Calculated properties

r2SCAN meta-GGA predicts that Al2Si34C35O (Amm2) has an energy of formation of -0.34 eV/atom.
r2SCAN meta-GGA predicts that B14 Hf6 Pb1 Sn1 Ta2 (P3m1) has a net moment of 0.00 μB/atom.
r2SCAN meta-GGA gives KAl7Si2F30 (C2/c) a density of 3.22 g/cm³, an energy above competing phases of 20 meV/atom and a cohesive energy of 5.25 eV/atom.
r2SCAN+rVV10 predicts that As6 Ga1 In5 Te6 Zn6 (Pm) has a binding energy of a hydrogen-like donor of 5.5 meV, an orbital radius of a hydrogen-like donor of 104.0 Å and a static permittivity that screens a point charge of 12.7.
r2SCAN meta-GGA predicts that Ga1 I1 Te1 (Pnnm) has a volume of 37.8 Å³/atom.
r2SCAN meta-GGA predicts that Ga2 N1 Y4 (I4/mmm) has a density of 5.18 g/cm³, an energy above competing phases of 83 meV/atom, a cohesive energy of 4.79 eV/atom and a states at Fermi level of 0.44 per eV per atom.
HSE06 hybrid DFT predicts that Ca4 Ni1 P8 Sn8 (R-3m) has a calculated band gap of 0.00 eV.
HSE06 hybrid DFT predicts that otavite (CdCO3) (R-3c) has a calculated band gap of 4.67 eV.
r2SCAN meta-GGA predicts that NaNb9C6Se6 (P-31m) has a density of 6.41 g/cm³, an energy above competing phases of 45 meV/atom, a cohesive energy of 6.27 eV/atom and a states at Fermi level of 0.37 per eV per atom.
DFT-LDA gives Ni3 Si1 Te5 (P31m) a bulk modulus of 57 GPa.
r2SCAN meta-GGA predicts that As2 Ca1 Fe2(001) (I4/mmm) has a surface energy of 0.61 J/m2.
r2SCAN+U predicts that LaY8Mn7O24 (P-1) has a shear modulus of 57 GPa and a Young's modulus of 152 GPa.
r2SCAN meta-GGA predicts that As1 Bi1 Hg4 K24 Te10 (R3m) has an electronic permittivity by r2SCAN of 4.06.
Measurements on SrO (Fm-3m) find an electronic permittivity of 3.31 (square of refractive index). r2SCAN meta-GGA gives CsCl-type SrO an electronic permittivity by r2SCAN of 4.09.
LDA against the same mixture relaxed again predicts that Ge1 Mg1 O8 V2 (C2/m) (compare: mixture) has an energy in LDA above the mixture of its competing phases of 11 meV per atom.
r2SCAN meta-GGA predicts that Ba1 Co2 P4(110) (I4/mmm) has a surface energy of 0.69 J/m2.